r²SCAN run on NbSi2 (P6222), Mg migration by the interstitial mechanism finished: magnetic moment of the magnesium atom in the minimum-energy configuration = 0 Bohr magnetons, relaxation volume Ω_rel of the lowest-energy state = 22.8 Å³, shortest Mg–Si interatomic distance in the most stable configuration = 2.32 Å, shortest Mg–Nb interatomic distance in the most stable configuration = 2.55 Å
r²SCAN run on AlTi2C (P6_3/mmc), vacancy-assisted Mg migration, substitutional on the Al site, paired with V_Al finished: Mg magnetic moment at the saddle point = 0 Bohr magnetons, relaxation volume ΔV_rel at the transition state = 7.3 Å³, closest Mg-Ti contact in the saddle-point configuration = 2.92 Å, closest Mg-Al contact in the saddle-point configuration = 2.98 Å